Calculated properties

The C(O) defect in monoclinic HfO₂ (P2₁/c) (O site type: 3 × Hf at mean 2.08 Å, spin polarization 1 μB at q = +5 and 0 μB at q = +4) was studied in HISS (remark: it has rearranged away from the named sites; one charge is never the lowest (negative U); such values missed their lab check), where its vertical luminescence energy for conduction-band electron capture, initial defect charge +5 equals 1.45 eV.